DFT results

formula	system	theory	remark	result
gas-phase reaction Mo(NMe2)4 → MoH(NMe2)3 + MeN=CH2	-	CCSD(T)//PBE0-D3(BJ)	not checked against measurements; the saddle lies below the separated products; the products need a change of spin	single-step enthalpy barrier at 298 K 107.0 kJ mol⁻¹
the gas-phase silylation SiHCl3 + SiHCl3 → SiHCl2SiCl3 + HCl	-	CCSD(T)//ωB97X-D3(BJ)	not checked against measurements	enthalpic barrier at 298 K from infinitely separated reactants along the singlet reaction path 287.4 kJ mol⁻¹
gas-phase reaction Al(CH3)3 → Al(CH2)(CH3) + CH4	-	optB88-vdW//PBE0-D3(BJ)	the same calculation in ωB97M-V missed its lab check on main-group barriers	single-step activation enthalpy at 298 K 291.7 kJ mol⁻¹
gas-phase reaction NbCl5 + H2 → NbHCl4 + HCl	-	PBE0-D3(BJ)	not checked against measurements	enthalpy of activation at 298 K (one step, relative to separated reactants) 96.7 kJ mol⁻¹; activation entropy at 298 K and 1 bar for a single step, relative to separated reactants -111 J/(mol K)
gas-phase reaction InMe2(NHMe) → InHMe2 + HN=CH2	-	r²SCAN-D4//PBE0-D3(BJ)	not checked against measurements; the saddle lies below the separated products	single-step enthalpy barrier at 298 K 124.8 kJ mol⁻¹
gas-phase reaction Al(CH3CH(CH2)CH3)Cl2 → AlHCl2 + CH3C(CH2)CH3	-	r²SCAN-D4//PBE0-D3(BJ)	the same calculation in ωB97M-V missed its lab check on main-group barriers; the saddle lies below the separated products	single-step activation enthalpy at 298 K 99.8 kJ mol⁻¹
gas-phase reaction Al(C2H5)2(CH3O) → AlH(C2H5)2 + HCHO	-	ωB97M-V//PBE0-D3(BJ)	this method missed its lab check on main-group barriers; the saddle lies below the separated products	single-step activation enthalpy at 298 K 185.3 kJ mol⁻¹
Co(CH2CHCH2)(CO)3 + AlH3 → CoH(CO)3 + AlH2(CH2CHCH2) (gas-phase ligand exchange)	-	PBE0-D3(BJ)//ωB97X-D3(BJ)	not checked against measurements; the saddle lies below the separated products	enthalpic barrier at 298 K from infinitely separated reactants along the singlet reaction path 36.1 kJ mol⁻¹
gas-phase reaction ZnMe(OEt) → ZnMe(OH) + C2H4	-	CCSD(T)//PBE0-D3(BJ)	not checked against measurements	single-step enthalpy barrier at 298 K 254.0 kJ mol⁻¹
the gas-phase reaction SiF3(NEt2) → SiHF3 + EtN=CHMe	-	ωB97M(2)//PBE0-D3(BJ)	not checked against measurements	single-step enthalpy barrier at 298 K 299.0 kJ mol⁻¹
gas-phase reaction NiI2 + SiH4 → NiHI + SiH3I	-	r²SCAN-D4//PBE0-D3(BJ)	not checked against measurements; the saddle lies below the separated products; oxidative addition wasn't searched	enthalpy of activation at 298 K (one step, relative to separated reactants) 61.2 kJ mol⁻¹
gas-phase reaction BCl2(NEt2) → BCl2(NHEt) + C2H4	-	ωB97M-V//PBE0-D3(BJ)	not checked against measurements	single-step enthalpy barrier at 298 K 343.4 kJ mol⁻¹; activation Gibbs energy ΔG‡ at 298 K and 1 bar for a single step 339 kJ mol⁻¹; activation Gibbs energy ΔG‡ at 500 K and 1 bar for a single step 335 kJ mol⁻¹; activation Gibbs energy ΔG‡ at 700 K and 1 bar for a single step 331 kJ mol⁻¹
gas-phase ligand exchange Ni(CH2CHCH2)Cp + SiH2Cl2 → NiCpCl + SiH2ClCH2CHCH2	-	ωB97M-V//ωB97X-D3(BJ)	not checked against measurements	H(TS) − H(separated reactants) at 298 K on the triplet (S = 1) surface 80.1 kJ mol⁻¹
the gas-phase protolysis CoCp2 + N2H4 → Co(NH2NH)Cp + CpH	-	ωB97M-V//ωB97X-D3(BJ)	this method missed its lab check on activation energies	298 K activation enthalpy for the doublet channel measured from the separated-reactant asymptote 121.4 kJ mol⁻¹
gas-phase reaction Zr(N(CH3)2)4 + cyclo[NHSiH2NHSiH2] → Zr(cyclo[NSiH2NHSiH2])(N(CH3)2)3 + HN(CH3)2	second reactant: a molecular model of a silazane ring of two Si; surface modeled: silicon nitride	ωB97M-V//ωB97X-D3(BJ)	not checked against measurements; a structure keeps a stray imaginary mode	enthalpic barrier at 298 K from infinitely separated reactants along the singlet reaction path -8.7 kJ mol⁻¹
gas-phase reaction Ir(acac)3 → Ir(acac)2(CH3) + CH3C(O)CHCO	acac: acetylacetonate	ωB97M-V//PBE0-D3(BJ)	this method missed its lab check on main-group barriers; a bond opens before this saddle, over an unknown barrier	single-step activation enthalpy at 298 K 375.2 kJ mol⁻¹
the gas-phase reaction SiI3OCH(CH3)2 → CH3CHCH2 + SiI3OH	-	r²SCAN-D4//PBE0-D3(BJ)	the same calculation in ωB97M-V missed its lab check on main-group barriers	single-step activation enthalpy at 298 K 195.4 kJ mol⁻¹
gas-phase reaction Al(CH3CH(CH2)CH3)2(CH3) → Al(CH3CH(CH2)CH3)(CH3)2 + CH3CHCH2	-	ωB97M-V//PBE0-D3(BJ)	this method missed its lab check on main-group barriers	single-step activation enthalpy at 298 K 149.3 kJ mol⁻¹
the gas-phase protolysis RhF6 + N2H4 → Rh(NH2NH)F5 + HF	-	ωB97M-V//ωB97X-D3(BJ)	this method missed its lab check on activation energies	ΔH‡(298 K) from separated reactants on the quartet surface -196.3 kJ mol⁻¹
gas-phase H2O activation by W(CO)5 through oxidative addition to yield WH(OH)(CO)5	-	PW6B95-D3(BJ)//ωB97X-D3(BJ)	the same calculation in ωB97M-V missed its lab check on activation energies	enthalpic barrier at 298 K from infinitely separated reactants along the singlet reaction path 87.7 kJ mol⁻¹
gas-phase protolysis Pt(CH3)3Cp + CH3OH → Pt(CH3O)(CH3)2Cp + CH4	-	r²SCAN-D4//ωB97X-D3(BJ)	the same calculation in ωB97M-V missed its lab check on activation energies	enthalpic barrier at 298 K from infinitely separated reactants along the singlet reaction path 146.7 kJ mol⁻¹
gas-phase reaction Si(CH3)2(N(CH3)2)2 + SiH(OSiH3)3 → Si(CH3)2(N(CH3)2)(Si(OSiH3)3) + HN(CH3)2	second reactant: a molecular model of a hydride; surface modeled: silica	PW6B95-D3(BJ)//ωB97X-D3(BJ)	not checked against measurements	enthalpic barrier at 298 K from infinitely separated reactants along the singlet reaction path 180.8 kJ mol⁻¹
gas-phase reaction SiH3Ph → SiH2 + C6H6	-	PBE0-D3(BJ)	not checked against measurements	single-step enthalpy barrier at 298 K 262.8 kJ mol⁻¹; ΔS‡ (298 K, 1 bar), one step 6 J/(mol K)
gas-phase reaction HfI4 + SiCl(OSiH3)3 → HfClI3 + SiI(OSiH3)3	second reactant: a molecular model of a chloride; surface modeled: silica	PBE0-D3(BJ)//ωB97X-D3(BJ)	not checked against measurements; another of the model's groups binds in the highest saddle, which may lie too low	enthalpic barrier at 298 K from infinitely separated reactants along the singlet reaction path 52.0 kJ mol⁻¹
gas-phase reaction BH2(NMe2) → BH + HNMe2	-	ωB97M-V//PBE0-D3(BJ)	not checked against measurements; the saddle lies below the separated products; the program warned about an electronic state	single-step enthalpy barrier at 298 K 440.3 kJ mol⁻¹; activation Gibbs energy ΔG‡ at 298 K and 1 bar for a single step 436 kJ mol⁻¹; activation Gibbs energy ΔG‡ at 500 K and 1 bar for a single step 433 kJ mol⁻¹; activation Gibbs energy ΔG‡ at 700 K and 1 bar for a single step 431 kJ mol⁻¹
the gas-phase protolysis Ga(C2H5)3 + N2H4 → Ga(NH2NH)(C2H5)2 + C2H6	-	PW6B95-D3(BJ)//ωB97X-D3(BJ)	the same calculation in ωB97M-V missed its lab check on activation energies	enthalpic barrier at 298 K from infinitely separated reactants along the singlet reaction path 59.7 kJ mol⁻¹
gas-phase reaction TaH5 + HF → TaH4F + H2	-	PBE0-D3(BJ)	not checked against measurements; the reactants first form a complex; the barrier from the reactants' complex may be much higher	enthalpy of activation at 298 K (one step, relative to separated reactants) -44.3 kJ mol⁻¹; activation entropy at 298 K and 1 bar for a single step, relative to separated reactants -134 J/(mol K)
gas-phase reaction TeBr2 + H2O → TeBr(OH) + HBr	-	r²SCAN-D4//PBE0-D3(BJ)	not checked against measurements; the saddle lies below the separated products; the barrier from the reactants' complex may be much higher	enthalpy of activation at 298 K (one step, relative to separated reactants) 52.3 kJ mol⁻¹
gas-phase reaction SiI3N(C(CH3)(NCH3))(CH3) → CH3NC(CH3)NCH2 + SiHI3	-	RPBE//PBE0-D3(BJ)	the same calculation in ωB97M-V missed its lab check on main-group barriers	single-step activation enthalpy at 298 K 213.1 kJ mol⁻¹
gas-phase ligand exchange SiH3N(CH3)2 + Al(CH3)3 → SiH3CH3 + Al(N(CH3)2)(CH3)2	-	CCSD(T)//ωB97X-D3(BJ)	not checked against measurements	enthalpic barrier at 298 K from infinitely separated reactants along the singlet reaction path 6.4 kJ mol⁻¹
the gas-phase reaction ZnCl(NEt2) → ZnCl(NHEt) + C2H4	-	ωB97M(2)//PBE0-D3(BJ)	not checked against measurements	single-step enthalpy barrier at 298 K 277.6 kJ mol⁻¹
gas-phase reaction Al(CH3)3 + cyclo[NHSiH2NHSiH2] → Al(cyclo[NSiH2NHSiH2])(CH3)2 + CH4	second reactant: a molecular model of a silazane ring of two Si; surface modeled: silicon nitride	PW6B95-D3(BJ)//ωB97X-D3(BJ)	not checked against measurements; a structure keeps a stray imaginary mode	enthalpic barrier at 298 K from infinitely separated reactants along the singlet reaction path 3.8 kJ mol⁻¹